Simulation summary

Compound; Symmetry; System; Method; Remark; Result
Bi5SbSe2Te7; Cm, no. 8; atomically thin sheet, number of layers: 2; HSE06+D3; -; energy of cleavage 0.27 J/m2
ordered In0.75Ga0.25Bi; P-43m, no. 215; silicon atom occupying a gallium lattice site, 1 of 4 replaced; r2SCAN; -; density of states N(E) averaged over approximately E_F ± 0.4 eV 0.419 states/eV per atom
TiFe3Al2; P4/mmm, no. 123; neutral antisite aluminum on the titanium sublattice, 24 atoms per supercell, pure elements as reference; SevenNet-0 (machine-learned potential); -; defect formation energy 0.31 eV
NbCo4Al5; P4/mmm, no. 123; -; r2SCAN; -; atomic volume 12.3 Å^3/atom
ordered CdS0.75Se0.25; Pmn2_1, no. 31; aluminum atom occupying a cadmium lattice site (site 1 of 3), 1 of 16 replaced; N12; -; "theoretical largest gap near E_F 1.169 eV; theoretical electronic gap between occupied and empty levels 0.000 eV"
BaCa3Au2O4Cl2; Pm, no. 6; -; SevenNet-0 (machine-learned potential); -; "transverse acoustic velocity v_T in polycrystalline form 1.942 km/s; Debye temperature derived from elastic moduli 233.9 K"
Ga5Al2As7; Imm2, no. 44; neutral gallium vacancy defect (site 1 of 3), 28-site supercell; LDA; doubtful; "total magnetization of the cell 0.098 μ_B; highest spin magnetic moment among all atomic sites 0.014 μ_B"
V5Cr3; P4/mmm; (110) surface, 6.1 Å film; PBEsol; -; surface energy γ 3.12 J/m2